{"formula": "BaAg2SiSe3S", "sg": "Cm", "xc": "r²SCAN+rVV10", "effective mass of electrons [m_0]": 0.21}
{"formula": "monoclinic Hg3RbCl7", "sg": "C2/m", "xc": "r²SCAN+rVV10", "effective mass of electrons [m_0]": 0.50}
{"formula": "Cs2ReOCl5", "sg": "I4mm", "xc": "r²SCAN+rVV10", "effective mass of electrons [m_0]": 4.90}
{"formula": "monoclinic AcSmRb2Se4", "sg": "P2/m", "xc": "r²SCAN+rVV10", "effective mass of electrons [m_0]": 0.59}
{"formula": "KMnFeCl6", "sg": "P312", "xc": "r²SCAN+U+rVV10", "effective mass of electrons [m_0]": 27.00}
{"formula": "triclinic V5Nd4Si4O22", "sg": "P-1", "xc": "r²SCAN+U", "effective mass of electrons [m_0]": 1.50}
{"formula": "EuAgMo2O8", "sg": "I-4", "xc": "r²SCAN", "effective mass of electrons [m_0]": 30.00}
{"formula": "monoclinic PaTmS4", "sg": "P2/m", "xc": "r²SCAN+rVV10", "effective mass of electrons [m_0]": 5.20}
{"formula": "monoclinic AlPt3KO8", "sg": "Cm", "xc": "r²SCAN", "effective mass of electrons [m_0]": 4.40}
{"formula": "cubic InYFr2Cl6", "sg": "Fm-3m", "xc": "r²SCAN+rVV10", "effective mass of electrons [m_0]": 1.00}
{"formula": "α-P4S4", "xc": "r²SCAN+rVV10", "effective mass of electrons [m_0]": 1.80}
{"formula": "trigonal FrLaSe2O8", "sg": "P-3", "xc": "r²SCAN", "effective mass of electrons [m_0]": 0.71}
{"formula": "orthorhombic Na7O6P", "sg": "Ibam", "xc": "r²SCAN", "effective mass of electrons [m_0]": 0.46}
{"formula": "rhombohedral Be2Ag2RbF7", "sg": "R32", "xc": "r²SCAN", "effective mass of electrons [m_0]": 0.92}
{"formula": "orthorhombic PN4H8Cl", "sg": "Pbcn", "xc": "r²SCAN+rVV10", "effective mass of electrons [m_0]": 0.49}
{"formula": "trigonal Re2SrO8", "sg": "P-3m1", "xc": "r²SCAN+rVV10", "effective mass of electrons [m_0]": 2.00}
{"formula": "monoclinic PaRb2Br4Cl2", "sg": "C2/m", "xc": "r²SCAN+rVV10", "effective mass of electrons [m_0]": 8.60}
{"formula": "hexagonal TaRhBa2O6", "sg": "P63/mmc", "xc": "r²SCAN", "effective mass of electrons [m_0]": 3.00}
{"formula": "orthorhombic ordered Rb0.5K0.5C", "sg": "Pnma", "xc": "r²SCAN", "effective mass of electrons [m_0]": 1.50}
{"formula": "rhombohedral WZn2MgO6", "sg": "R3", "xc": "r²SCAN", "effective mass of electrons [m_0]": 1.80}
{"formula": "orthorhombic TlNaCsAs", "sg": "Imm2", "xc": "r²SCAN+rVV10", "effective mass of electrons [m_0]": 0.78}
{"formula": "triclinic Fe3Sr3N5", "sg": "P-1", "xc": "r²SCAN", "effective mass of electrons [m_0]": 5.80}
{"formula": "RbKZrO3", "sg": "C2/c", "xc": "r²SCAN", "effective mass of electrons [m_0]": 0.51}
{"formula": "beta-OsP4", "xc": "r²SCAN", "effective mass of electrons [m_0]": 0.63}
{"formula": "Ni2PdTiO6", "sg": "R3", "xc": "r²SCAN+U", "effective mass of electrons [m_0]": 1.70}
{"formula": "monoclinic PmNdK2S4", "sg": "P2/m", "xc": "r²SCAN+rVV10", "effective mass of electrons [m_0]": 0.58}
{"formula": "triclinic Hf2ON2", "sg": "P1", "xc": "r²SCAN", "effective mass of electrons [m_0]": 0.71}
{"formula": "trigonal Ca3TeS2", "sg": "P-3m1", "xc": "r²SCAN+rVV10", "effective mass of electrons [m_0]": 0.41}
{"formula": "triclinic C16H15N3O5", "sg": "P-1", "xc": "r²SCAN+rVV10", "effective mass of electrons [m_0]": 13.00}
{"formula": "bromapatite (Ca5P3O12Br)", "xc": "r²SCAN", "effective mass of electrons [m_0]": 0.52}
{"formula": "Li5PSe4F2", "sg": "Amm2", "xc": "r²SCAN", "effective mass of electrons [m_0]": 0.59}
{"formula": "orthorhombic VNaK2S4", "sg": "Pmn21", "xc": "r²SCAN+rVV10", "effective mass of electrons [m_0]": 2.00}